First-principles data

Task: estimate the r²SCAN+U+rVV10 result for RbFe₂Br₈ (C2/m, No. 12).
Answer: E_form -0.77 eV per atom